BeZnSe2 (Pna2_1) was studied in r2SCAN+rVV10, where its ΔE_f equals -0.9 eV per atom.

Within rev-vdW-DF2, 1T-CrTe2 is found to have a mass density of 6.71 g cm⁻³, an energy above the convex hull of competing phases of -18 meV per atom and a density of states at the Fermi level of 0.51 per eV per atom.

a (110)-oriented low clinoenstatite MgSiO3 surface was studied in r2SCAN, where its E_vac − E_VBM equals 7.2 eV.

Within r2SCAN, a (131)-oriented tri-α-PbO2-type Ta2ZnO6 surface is found to have a CO adsorption energy (ΔE_ads) at a cationic metal or metalloid center of -0.70 eV.

Bi3Sc4Te (Pm-3m) was studied in r2SCAN, where its net magnetization equals 0.0 μ_B/atom.

Ta3Cr2O12 (P2/c) was studied in r2SCAN, where its mass density equals 5.16 g cm⁻³, its energy above the convex hull of competing phases equals 270 meV per atom, its cohesive energy of the solid equals 6.24 eV per atom and its density of states at the Fermi level equals 0.23 per eV per atom.

Within PBEsol, pyrochlore Ti2Sm2O7 is found to have a ΔE_f of -3.4 eV per atom.

SnAlZr4C2 (P-6m2) was studied in r2SCAN, where its G equals 94 GPa and its E equals 230 GPa.